Simulation summary

CaRuNiO<sub>6</sub> (P312) by PBEsol -> elastic constant C<sub>13</sub> 71.41 GPa, elastic constant C<sub>33</sub> 114.8 GPa, elastic constant C<sub>44</sub> 39.11 GPa, largest single-site spin moment (m<sub>max</sub>) 0.936 Bohr magnetons, VRH Poisson's ratio 0.334, longitudinal sound velocity v<sub>l</sub> (polycrystalline) 5.995 km/s
MoRu<sub>2</sub>Ni (P-6m2) by HSE06 -> elastic constant C<sub>13</sub> 191.3 GPa, elastic constant C<sub>33</sub> 477.6 GPa, elastic constant C<sub>44</sub> 102.1 GPa, VRH Poisson's ratio 0.321, longitudinal sound velocity v<sub>l</sub> (polycrystalline) 6.218 km/s, polycrystalline transverse sound velocity 3.193 km/s
Ba<sub>2</sub>MgTe<sub>2</sub>I<sub>2</sub> (I4/mmm) by PBEsol -> elastic constant C<sub>13</sub> 16.37 GPa, elastic constant C<sub>33</sub> 53.42 GPa, elastic constant C<sub>44</sub> 1.95 GPa, VRH Poisson's ratio 0.374
NaLi<sub>4</sub>NBr<sub>2</sub> (R-3m) by HSE06 -> elastic constant C<sub>13</sub> 16.33 GPa, elastic constant C<sub>33</sub> 65.10 GPa, elastic constant C<sub>44</sub> 22.63 GPa, VRH Poisson's ratio 0.244, longitudinal sound velocity v<sub>l</sub> (polycrystalline) 4.675 km/s, polycrystalline transverse sound velocity 2.720 km/s
MgCu<sub>2</sub>Se<sub>2</sub> (P-3m1) by GAM -> elastic constant C<sub>13</sub> 31.74 GPa, elastic constant C<sub>33</sub> 100.4 GPa, elastic constant C<sub>44</sub> 26.84 GPa, VRH Poisson's ratio 0.293, longitudinal sound velocity v<sub>l</sub> (polycrystalline) 3.996 km/s, polycrystalline transverse sound velocity 2.161 km/s
HfZr<sub>3</sub>S<sub>3</sub>Se<sub>5</sub> (P3m1) by r²SCAN+D3(BJ) -> elastic constant C<sub>13</sub> 8.51 GPa, elastic constant C<sub>33</sub> 37.35 GPa, elastic constant C<sub>44</sub> 10.49 GPa, VRH Poisson's ratio 0.219
Ni<sub>2</sub>CuAl (I4/mmm) by HSE06 -> elastic constant C<sub>13</sub> 156.0 GPa, elastic constant C<sub>33</sub> 211.1 GPa, elastic constant C<sub>44</sub> 126.3 GPa, VRH Poisson's ratio 0.307, longitudinal sound velocity v<sub>l</sub> (polycrystalline) 6.039 km/s, polycrystalline transverse sound velocity 3.188 km/s
BaMg2P2O8 (R-3) by PBEsol -> elastic constant C<sub>13</sub> 37.10 GPa, elastic constant C<sub>33</sub> 69.36 GPa, elastic constant C<sub>44</sub> 46.52 GPa, VRH Poisson's ratio 0.212, longitudinal sound velocity v<sub>l</sub> (polycrystalline) 5.959 km/s, polycrystalline transverse sound velocity 3.604 km/s
RbICl<sub>2</sub> (R-3m) by LDA -> elastic constant C<sub>13</sub> 12.98 GPa, elastic constant C<sub>33</sub> 27.06 GPa, elastic constant C<sub>44</sub> 9.89 GPa, VRH Poisson's ratio 0.317, longitudinal sound velocity v<sub>l</sub> (polycrystalline) 2.727 km/s, polycrystalline transverse sound velocity 1.413 km/s
GaAl4Sb5 (I-4m2) by PBEsol -> elastic constant C<sub>13</sub> 39.73 GPa, elastic constant C<sub>33</sub> 80.42 GPa, elastic constant C<sub>44</sub> 37.32 GPa, VRH Poisson's ratio 0.267, calculated Vickers hardness (empirical relation) 4.449 GPa, longitudinal sound velocity v<sub>l</sub> (polycrystalline) 4.541 km/s
MgY<sub>2</sub>HfO<sub>6</sub> (R-3) by PBEsol -> elastic constant C<sub>13</sub> 39.43 GPa, elastic constant C<sub>33</sub> 125.1 GPa, elastic constant C<sub>44</sub> 48.79 GPa, VRH Poisson's ratio 0.245, longitudinal sound velocity v<sub>l</sub> (polycrystalline) 5.710 km/s, polycrystalline transverse sound velocity 3.320 km/s
La<sub>6</sub>MoS<sub>12</sub> (R-3) by PBEsol -> elastic constant C<sub>13</sub> 39.35 GPa, elastic constant C<sub>33</sub> 78.82 GPa, elastic constant C<sub>44</sub> 24.24 GPa, VRH Poisson's ratio 0.329, longitudinal sound velocity v<sub>l</sub> (polycrystalline) 4.472 km/s, polycrystalline transverse sound velocity 2.260 km/s